CaCo₂O₈Sb₂ [Cmce], double counting: following, bands: pbesol, kelvin: 600, wavelength: 633; PBEsol+DMFT at 600 K with no U on the anions, paramagnetic, at long wavelengths; long-wave refractive index by DMFT: 2.19
(NO)(PF6) [P21]; hybrid DFT (HSE06); calculated band gap: 4.81 eV
CsNdO₁₂Sb₄ [P3̄1m], carriers: electrons; a model fitted to full electron-phonon transport (PBEsol, on bands fitted to HSE06's); best power factor with electrons, as a mean over directions, by a model fitted to full matrix elements: 1.9 μW/(cm K²)
HfN₄Nb₂O [Cmc2₁]; DFT (r2SCAN); volume: 13.2 Å³ per atom